Formula; System; Functional; Remark; C 1s core-level shift (CLS) vs. gas-phase TEMAZ C bonded to 2 H, N and C [eV]; Initial-state part of the C 1s shift (relative to C bonded to 2 H, N and C in gaseous Zr(NEtMe)4) [eV]; Final-state (screening) part of the C 1s shift (relative to C bonded to 2 H, N and C in gaseous Zr(NEtMe)4) [eV]
(101) surface of α-cristobalite SiO2 with a single-silanol density of 4.9 nm⁻²; "C atom (in C9H24N3O3Zr; bonded to H, N, C and O) of the adsorbed product of the step O-Zr(NEtMe)3* + O3 → O-Zr(NEtMe)2(NMeCHMe-OOOH)* (earlier: Zr(NEtMe)4 binds at O-H and loses NEtMe as HNEtMe), coverage 0.61 per nm²"; r²SCAN ΔSCF on r²SCAN+rVV10 geometries; "not checked against measurements; the product may have lower forms"; 1.23; 2.16; -0.93